| compound | system | functional | remark | result |
|---|---|---|---|---|
| clean Ru(0001) surface | Si atom (in C6H14NSi; bonded to N, and to 3 Ru of the surface) of reacted SiH3(NiPr2) (split into C6H14NSi (on Ru) and 3 × H (on Ru)), surface coverage 0.99 nm⁻² | RPBE ΔSCF on r²SCAN+rVV10 geometries | not checked against measurements; other products may be lower | shift in Si 2p3/2 binding energy from that of Si bonded to 3 H and N in SiH3(NiPr2) vapor, after adding the surface's pre-adsorption work function -2.30 eV |
| clean Mo(110) surface | Si atom (in SiH; bonded to H, and to 4 Mo of the surface) of the adsorbed product of the step SiH2* → SiH* + H* (earlier: SiH4 dissociates at its bond to H, then the fragment gives H to the face), surface coverage 0.89 nm⁻² | RPBE ΔSCF on r²SCAN+rVV10 geometries | not checked against measurements; the product may have lower forms | silicon 2p3/2 core-electron binding energy shift (ΔCEBE) from Si bonded to 4 H in gaseous SiH4, after addition of the work function of the surface without adsorbate -3.98 eV |
| clean C54-TiSi2(001) | Si atom (bonded to 2 H and 2 Cl, and to Ti and 2 Si of the surface) of intact adsorbed SiH2Cl2, surface coverage 0.64 nm⁻² | r²SCAN ΔSCF on r²SCAN+rVV10 geometries | not checked against measurements; the thin slab distorts; the surface is metastable, as it has a lower form; at best metastable, as a reacted form is lower | vacuum-referenced Si 2p3/2 binding-energy shift (work function of the adsorbate-free surface added) vs. gas-phase SiH2Cl2 (Si bonded to 2 H and 2 Cl) -4.06 eV; initial-state ΔBE of Si 2p3/2 (reference: Si bonded to 2 H and 2 Cl in SiH2Cl2 vapor, work function of the adsorbate-free surface added) -0.74 eV; final-state (screening) part of the Si 2p3/2 shift (relative to Si bonded to 2 H and 2 Cl in gaseous SiH2Cl2, after adding the adsorbate-free surface's work function) -3.32 eV |
| (0001) face of beta-Si3N4 bearing 6.0 NH2 and 6.0 NH species per square nanometre | Si atom (in C3H7Cl2Si; bonded to C and 2 Cl, and to N of the surface) of the adsorbed product of the step N-H* + Si(nPr)Cl3 → N-Si(nPr)Cl2* + HCl, surface coverage 0.67 nm⁻² | r²SCAN ΔSCF on r²SCAN+rVV10 geometries | not checked against measurements; the product may have lower forms | core-level Si 2p3/2 binding-energy shift (relative to Si bonded to C and 3 Cl in gaseous Si(nPr)Cl3) -2.57 eV; initial-state part of the Si 2p3/2 shift (relative to Si bonded to C and 3 Cl in gaseous Si(nPr)Cl3) -1.60 eV; final-state (screening) part of the Si 2p3/2 shift (relative to Si bonded to C and 3 Cl in gaseous Si(nPr)Cl3) -0.97 eV |
| bare RuAl(110) | Si atom (in C5H16NSi2; bonded to N and 2 C, and to Ru of the surface) of reacted SiMe3(NHSiMe3) (split into C5H16NSi2 (on Ru) and CH3 (on Ru)), coverage 1.00 per nm² | r²SCAN ΔSCF on r²SCAN+rVV10 geometries | not checked against measurements; other products may be lower | core-level Si 2p3/2 binding-energy shift (relative to Si bonded to N and 3 C in gaseous SiMe3(NHSiMe3), after adding the adsorbate-free surface's work function) -1.20 eV; initial-state part of the Si 2p3/2 shift (relative to Si bonded to N and 3 C in gaseous SiMe3(NHSiMe3), after adding the adsorbate-free surface's work function) 1.35 eV; final-state (screening) part of the Si 2p3/2 shift (relative to Si bonded to N and 3 C in gaseous SiMe3(NHSiMe3), after adding the adsorbate-free surface's work function) -2.55 eV |
| α-cristobalite SiO2(101) with 4.9 single silanols per nm² | Si atom (in Cl2Si; bonded to 2 Cl, and to O of the surface) of the adsorbed product of the step O-Si(nPr)Cl2* + H → O-SiCl2* + C3H8 (earlier: Si(nPr)Cl3 binds at O-H and loses Cl as HCl), coverage 0.61 per nm² | r²SCAN ΔSCF on r²SCAN+rVV10 geometries | not checked against measurements; the product may have lower forms | core-level Si 2p3/2 binding-energy shift (relative to Si bonded to C and 3 Cl in gaseous Si(nPr)Cl3) -0.02 eV; initial-state part of the Si 2p3/2 shift (relative to Si bonded to C and 3 Cl in gaseous Si(nPr)Cl3) 0.37 eV; final-state (screening) part of the Si 2p3/2 shift (relative to Si bonded to C and 3 Cl in gaseous Si(nPr)Cl3) -0.39 eV |
| bare AlN(10-10) | Si atom (in C4H13N2Si; bonded to H and 2 N, and to N of the surface) of reacted SiH(NMe2)3 (split into C4H13N2Si (on Al and N) and C2H6N (on Al)), coverage 1.08 per nm² | r²SCAN ΔSCF on r²SCAN+rVV10 geometries | not checked against measurements; other products may be lower | core-level Si 2p3/2 binding-energy shift (relative to Si bonded to H and 3 N in gaseous SiH(NMe2)3) 0.21 eV; initial-state part of the Si 2p3/2 shift (relative to Si bonded to H and 3 N in gaseous SiH(NMe2)3) 1.53 eV; final-state (screening) part of the Si 2p3/2 shift (relative to Si bonded to H and 3 N in gaseous SiH(NMe2)3) -1.32 eV |
| Ir(111) surface with a 1/4 ML (2×2) oxygen overlayer in fcc hollow sites | Si atom (bonded to 4 C) of intact adsorbed SiMe4, surface coverage 0.98 nm⁻² | r²SCAN ΔSCF on r²SCAN+rVV10 geometries | not checked against measurements | core-level Si 2p3/2 binding-energy shift (relative to Si bonded to 4 C in gaseous SiMe4, after adding the adsorbate-free surface's work function) -0.38 eV; initial-state part of the Si 2p3/2 shift (relative to Si bonded to 4 C in gaseous SiMe4, after adding the adsorbate-free surface's work function) 1.22 eV; final-state (screening) part of the Si 2p3/2 shift (relative to Si bonded to 4 C in gaseous SiMe4, after adding the adsorbate-free surface's work function) -1.60 eV |
| amorphous InGaZnO4 bearing 6.9 OH groups per square nanometer | Si atom (in SiH2; bonded to 2 H, and to 2 O of the surface) of reacted SiH2I2 (split into SiH2 (on O), I (on Zn) and I (on In)), surface coverage 0.86 nm⁻² | PBEsol ΔSCF on r²SCAN+rVV10 geometries | not checked against measurements; one small patch, and a learned potential made the glass; the surface is metastable, as it has a lower form; other products may be lower | EB(Si 2p3/2) − EB(Si 2p3/2, Si bonded to 2 H and 2 I in SiH2I2 gas) -2.21 eV |
| amorphous Al2O3 with 7.2 F per nm² | Si atom (bonded to 3 C and Cl) of intact adsorbed SiMe3Cl, coverage 0.90 per nm² | HSE06 ΔSCF on r²SCAN+rVV10 geometries | not checked against measurements; one small patch, and a learned potential made the glass; the surface is metastable, as it has a lower form | ΔBE(Si 2p3/2) vs. Si bonded to 3 C and 1 Cl in Me3SiCl(g) 0.76 eV |
| surface-hydroxylated m-HfO2(-111) (2.3 OH_t and 2.3 OH_br per nm²) | Si atom (bonded to 3 Cl and Si) of intact adsorbed Si2Cl6, surface coverage 0.76 nm⁻² | HSE06 ΔSCF on r²SCAN+rVV10 geometries | not checked against measurements; partly dissociated, with a bond stretched by over 18%; at best metastable, as a reacted form is lower | Si 2p3/2 binding energy shift relative to Si bonded to 3 Cl and Si in gas-phase Si2Cl6 -2.06 eV |
| clean Si-Co-Si trilayer-terminated CoSi2(111) | Si atom (bonded to 2 H and 2 N, and to Co of the surface) of intact adsorbed SiH2(NMe2)2, surface coverage 0.91 nm⁻² | r²SCAN ΔSCF on r²SCAN+rVV10 geometries | not checked against measurements; partly dissociated, with a bond stretched by over 18% | core-level Si 2p3/2 binding-energy shift (relative to Si bonded to 2 H and 2 N in gaseous SiH2(NMe2)2, after adding the adsorbate-free surface's work function) -1.15 eV; initial-state part of the Si 2p3/2 shift (relative to Si bonded to 2 H and 2 N in gaseous SiH2(NMe2)2, after adding the adsorbate-free surface's work function) 1.62 eV; final-state (screening) part of the Si 2p3/2 shift (relative to Si bonded to 2 H and 2 N in gaseous SiH2(NMe2)2, after adding the adsorbate-free surface's work function) -2.77 eV |
| bare MgO(100) | Si atom (in C3H9Si; bonded to 3 C, and to O of the surface) of the adsorbed product of the step SiMe3(NMe2) → SiMe3* + NMe2*, coverage 0.71 per nm² | HSE06 ΔSCF on r²SCAN+rVV10 geometries | not checked against measurements; the product may have lower forms | Si 2p3/2 binding energy minus that of Si coordinated by one N and 3 C in gas-phase N-(trimethylsilyl)dimethylamine -0.56 eV |
| clean NiAl(110) slab | Si atom (bonded to F and 3 C) of intact adsorbed SiMe3F, surface coverage 1.08 nm⁻² | r²SCAN ΔSCF on r²SCAN+rVV10 geometries | not checked against measurements; the hole is probably overscreened in this small cell | core-level Si 2p3/2 binding-energy shift (relative to Si bonded to F and 3 C in gaseous SiMe3F, after adding the adsorbate-free surface's work function) -0.01 eV; final-state (screening) part of the Si 2p3/2 shift (relative to Si bonded to F and 3 C in gaseous SiMe3F, after adding the adsorbate-free surface's work function) -1.59 eV |
| clean NiSi(010) (Pnma setting, b the shortest axis) | Si atom (in ClH2Si; bonded to 2 H and Cl, and to Si of the surface) of reacted SiH2Cl2 (split into ClH2Si (on Ni and Si) and Cl (on Si)), surface coverage 0.89 nm⁻² | PBEsol ΔSCF on r²SCAN+rVV10 geometries | not checked against measurements; the thin slab distorts; the surface is metastable, as it has a lower form; other products may be lower | vacuum-referenced Si 2p3/2 binding-energy shift (work function of the adsorbate-free surface added) vs. gas-phase SiH2Cl2 (Si bonded to 2 H and 2 Cl) -3.34 eV |
| bare W(110) | Si atom (in SiH; bonded to H, and to 3 W of the surface; one of 2 alike) of reacted Si2H6 (split into 2 × SiH3 (on W)), coverage 0.88 per nm² | RPBE ΔSCF on r²SCAN+rVV10 geometries | not checked against measurements; other products may be lower | Si 2p3/2 core-electron binding energy shift (ΔCEBE) from Si attached to 3 H and another Si in an isolated Si2H6 molecule, with the adsorbate-free slab's work function added -2.08 eV |